We ran r²SCAN on a (100) slab of Sr3Pd4Sb4 (Immm) and found that its surface energy σ is 0.64 J/m².
When AgZn2AlSe4 (I-4) is calculated with HSE, the calculated electronic band gap is 2.10 eV.
When a (10-12) slab of Mg2VO3 (P-3m1) is calculated with r²SCAN+U, the adsorption energy for H2O bound to a cationic metal or metalloid centre is -0.70 eV, the adsorption energy for NH3 bound to a cationic metal or metalloid centre is -0.79 eV and the ΔΔE_ads(H2O − NH3) at a metal/metalloid ion site is 0.08 eV.
When Pb3(BO3)2 (C2/m) (scheme: MBD-FI, parts: layers) is calculated with the tool for HSE06 with many-body dispersion, the exfoliation energy (HSE06, no vdW correction) is 1.8 meV/Å^2.